Calculated properties

monoclinic indium gallium zinc oxide (space group P2/m, monoclinic), substitutional iron on the gallium site, Ga and Zn ordered in rows, charge +1, spin 2, about Cs symmetry, nucleus: O with 1 Fe at 1.83 Å and 2 Zn at 2.00 Å, 1.83 Å from the atom with the most spin
functional: PBEsol on HSE06 geometries
isotropic ¹⁷O hyperfine constant A_iso: -10.6 MHz
A_dip(¹⁷O) (A∥ = A_iso + 2A_dip): 0.82 MHz
spin density integrated over the atom's Voronoi cell: 0.218 electrons

pristine (-111) facet of m-HfO2, one impact of a neutral 15 eV Ar atom, incident along the normal, aimed at a point 0.1 Å from the highest atom, which is O, on a line that passes 0.10 Å from O at the top and 1.82 Å from Hf 0.9 Å below the top, slab at 0 K, depths below the host's highest atom, negative above it
functional: r²SCAN molecular dynamics
remark: one trajectory, not a mean
distance of the incident particle from the nearest target atom 93.8 fs into the simulation: 3.21 Å
distance of the incident particle from the nearest target atom 120.8 fs into the simulation: 3.89 Å

cubic cerium(IV) oxide, chlorine interstitial
functional: r²SCAN with HSE06 band edges
remark: a lower state may be missing
zero-phonon energy for electron capture at a centre of charge 0: 2.43 eV
lattice relaxation energy for electron capture by the 0 charge state: 0.66 eV
mean phonon energy ħω for electron capture at q = 0: 50 meV
S (Huang–Rhys, lower bound) for e⁻ capture at q = 0: 13.1
configuration-coordinate crossing-point barrier for electron capture by the 0 charge state: 1.18 eV
free-to-bound emission linewidth at 300 K (electron capture in charge state 0): 0.50 eV

hydroxylated α-Al2O3 (0001) facet with bridge-bonded OH at a surface concentration of 15.3/nm², C atom (in C13H17HfO; bonded to 3 C and Hf) of the adsorbed product of the step O-H* + Hf(MeCp)2Me(OMe) → O-Hf(MeCp)2(OMe)* + CH4, surface concentration Γ = 0.73 nm⁻²
functional: HSE06 ΔSCF on r²SCAN+rVV10 geometries
remark: its lab check passed, but had no case like this; the product may have lower forms
C 1s core-electron binding energy (CEBE) from the adsorbate-free substrate's vacuum level on a scale anchored to one measured line: 288.63 eV